First-principles data

AlPd6Au (P4/mmm) / EAM (force field) / bulk modulus K 166 GPa